VASP (RPBE) run on Pt₃In on Ru(0001) with an interlayer of Re (T = 250 °C, strain = +2%) finished: lowest exchange energy Eex with the second layer = 1.80 eV, energy of adsorption of CO on the surface = -0.627 eV, CO–metal stretching vibration frequency in the atop geometry = 439 1/cm, C–O stretching wavenumber of CO adsorbed at a top site = 2050 1/cm
VASP (RPBE) run on −2% strained Pt₃Ge/Ru(0001) surface at 150 °C finished: lowest exchange energy Eex with the second layer = 0.94 eV, CO–metal stretching vibration frequency in the atop geometry = 455 1/cm, C–O stretching wavenumber of CO adsorbed at a top site = 2076 1/cm, adsorbate desorption temperature = 221 K, CO surface coverage = 0.001 ML
VASP (RPBE) run on Rh3Au/Ru(0001) finished: lowest exchange energy Eex with the second layer = 0.50 eV, OH scaling-relation residual = 0.09 eV, oxygen reduction overvoltage = 1.07 V
Our DFT code (PBE) run on stack of Cu₃Pt on nickel on copper (111) at T = 150 °C finished: lowest exchange energy Eex with the second layer = 0.11 eV, energy of adsorption of CO on the surface = -1.79 eV, C–O stretching wavenumber of CO adsorbed at a top site = 2055 1/cm
VASP (RPBE) run on Rh on Ir(111) finished: lowest exchange energy Eex with the second layer = -0.02 eV, OH scaling-relation residual = -0.07 eV, oxygen reduction overvoltage = 1.25 V
RPBE run on Os3Pd/Os(0001) at −1.5% strain, 25 °C, 1 Pa finished: lowest exchange energy Eex with the second layer = 1.22 eV, activation energy for O + H = 1.73 eV, barrier to reaction between OH and H = 1.01 eV
RPBE run on Os₃Pt layer on the (0001) face of osmium held at 150 °C and 100 Pa finished: lowest exchange energy Eex with the second layer = 1.27 eV, activation energy for O + H = 1.70 eV, barrier to reaction between OH and H = 0.94 eV
Our DFT code (PBE) run on Cu₃Ag layer on the (111) face of copper held at 400 °C and 10000 Pa finished: lowest exchange energy Eex with the second layer = 0.57 eV, activation energy for O + H = 1.25 eV, log₁₀ of the cleaning time t_clean in s = -2.22
RPBE run on platinum on the (0001) face of ruthenium (temperature 250 °C, pressure 100 Pa) finished: lowest exchange energy Eex with the second layer = 0.93 eV, activation energy for O + H = 0.73 eV, barrier to reaction between OH and H = 0.31 eV
RPBE run on Pt₃Pd layer on the (111) face of iridium held at 60 °C and 2000 Pa finished: lowest exchange energy Eex with the second layer = 0.65 eV, activation energy for O + H = 0.89 eV, barrier to reaction between OH and H = 0.34 eV
RPBE run on platinum on the (111) face of iridium (temperature 40 °C, pressure 10000 Pa) finished: lowest exchange energy Eex with the second layer = 0.62 eV, activation energy for O + H = 0.84 eV, barrier to reaction between OH and H = 0.28 eV
VASP (RPBE) run on Ir(111)-supported Ir₃Pt finished: lowest exchange energy Eex with the second layer = 0.42 eV, OH scaling-relation residual = 0.11 eV, oxygen reduction overvoltage = 0.988 V, dissolution potential U_diss = 1.16 V